Simulation summary

With r2SCAN+SOC, we obtain for Te2Br (Pnma, orthorhombic) a hole-band spin splitting of 0.00 meV, a valence-band spin-splitting coefficient α of 0.00 eV Å, a spin-splitting energy ΔE (CB) of 0.00 meV and a spin-splitting parameter α of the conduction band of 0.00 eV Å.
Calculations on ScAgIn2 (P4/mmm) with r2SCAN meta-GGA (remark: metallic, and in good metals electrons carry most of the heat) yield a ratio of bulk modulus to shear modulus of 2.04, a longitudinal acoustic velocity of 4.10 km s⁻¹, a transverse sound velocity of 2.23 km s⁻¹, an average sound velocity of 2.49 km s⁻¹, a characteristic Debye temperature Θ of 269 K and a minimum phonon thermal conductivity of 0.63 W/mK.